Calculated properties

We ran PET-OMat-S (machine-learned potential) on MnFeGe$_{2}$ [P2$_{1}$, monoclinic] (ε_[100] = +0.8%, uniaxial) and found that its volume is 13.2 Å³ per atom.